DFT results

Task: estimate the r2SCAN result for Ti3Fe5P4 (Pm).
Answer: nearest neighbours (Fe–P) 2.18 Å and nearest neighbours (Ti–P) 2.51 Å

Task: estimate the r2SCAN result for CaLaNi₂P₂ (#164).
Answer: nearest neighbours (Ni–P) 2.27 Å, nearest neighbours (Ca–P) 3.03 Å and nearest neighbours (La–Ni) 3.07 Å